Calculated properties

InGa₅Sb₆ (No. 156), neutral vacancy on the antimony sublattice (site 1 of 6), 36-atom supercell, referenced to the pure elements | r²SCAN (remark: doubtful) | formation energy E_f 3.16 eV
Sn₂SSe₃ (No. 31), neutral vacancy on the sulfur sublattice, 24-atom supercell, referenced to the pure elements | vdW-DF (remark: doubtful: it includes the strain energy of another functional's geometry) | formation energy E_f 1.14 eV
Sn5Ge5Si6 (P1), neutral Ge vacancy (site 2 of 5), 32-atom cell, from the pure elements | GGA-PBEsol (remark: doubtful) | formation energy E_f 0.67 eV
Au₅Ag₂Cu (No. 12), neutral vacancy on the gold sublattice (next to 8 Au and 4 Cu), 32-atom supercell, referenced to the pure elements | PET-OMat-S (machine-learned potential) | formation energy E_f 0.59 eV
Ti₄GaAlN₂ (No. 187), neutral vacancy on the aluminum sublattice, 32-atom supercell, referenced to the pure elements | r²SCAN | formation energy E_f 3.28 eV
InAl₇N₈ (No. 6), neutral vacancy on the nitrogen sublattice (site 3 of 8), 32-atom supercell, referenced to the pure elements | mBEEF (remark: doubtful: it includes the strain energy of another functional's geometry) | formation energy E_f 4.53 eV
NaBa₄B₃N₆ (No. 229), neutral native barium interstitial, 28-atom supercell, referenced to the pure elements | SevenNet-l3i5 (machine-learned potential) | formation energy E_f 3.74 eV
TaMo₂ReSe₈ (No. 25), neutral vacancy on the molybdenum sublattice (site 1 of 2), 24-atom supercell, referenced to the pure elements | GGA-PBEsol (remark: doubtful: it includes the strain energy of another functional's geometry) | formation energy E_f 3.94 eV